First-principles data

| formula | system | theory | remark | segregation energy from an interstitial site in bulk Mo (negative if bound) [eV] |
|---|---|---|---|---|
| O segregated at the Σ9 (221)[1-10] symmetric tilt grain boundary in bcc Mo | substitutional at the most compressed Mo site, one solute per 0.89 nm² | DFT-r2SCAN | this method missed its lab check; the solute relaxes over 1 Å off that site | -2.47 |